Simulation summary

| Crystal | Symmetry | Case | Method | Theoretical band gap [eV] |
|---|---|---|---|---|
| Co5CuGa4 (110) | No. 123 | 8.0 Å thick film | HSE12s | 0.0 |